Computed values

Nb₃Ge on a Ge(111) substrate was studied in r2SCAN with HSE06 band edges, where its n-type Schottky barrier equals 0.255 eV and its p-type Schottky barrier equals 0.398 eV.
Within r2SCAN+rVV10 with HSE06 band edges, Fm-3m VN(100) on P4/nmm ThOS(001) (remark: this method failed a lab check: a barrier's change between two metals on one substrate) is found to have an n-type Schottky barrier of -0.376 eV and a p-type Schottky barrier of 2.22 eV.
Within r2SCAN+rVV10 with HSE06 band edges, an orthorhombic CuSe₂(010) contact to orthorhombic RbO(011) (remark: this method failed a lab check: a barrier's change between two metals on one substrate) is found to have an n-type Schottky barrier of 2.67 eV and a p-type Schottky barrier of 0.831 eV.
Within r2SCAN+rVV10 with HSE06 band edges, a cubic FeCo(110) contact to cubic Cs₂PtCl₆(110) (remark: this method failed a lab check: a barrier's change between two metals on one substrate) is found to have an n-type Schottky barrier of 0.498 eV and a p-type Schottky barrier of 2.66 eV.
Bi on a Ge(111) substrate was studied in r2SCAN with HSE06 band edges, where its n-type Schottky barrier equals 0.628 eV and its p-type Schottky barrier equals 0.0250 eV.
Within r2SCAN+rVV10 with HSE06 band edges, a NiAl(110)/polar orthorhombic hafnia-type HfO₂(210) stack is found to have an n-type Schottky barrier of 2.44 eV.
the W(100)–phosphorene monolayer interface was studied in r2SCAN+rVV10 with HSE06 band edges (remark: the sheet didn't stay whole; this method failed a lab check: a barrier's change between two contacts, against spectra), where its n-type Schottky barrier equals 0.736 eV and its p-type Schottky barrier equals 0.781 eV.
a 3C-Ag(111) contact to cubic LaAlO₃(110) was studied in r2SCAN+rVV10 with HSE06 band edges (remark: this method failed a lab check: a barrier's change between two metals on one substrate), where its n-type Schottky barrier equals 1.23 eV and its p-type Schottky barrier equals 3.64 eV.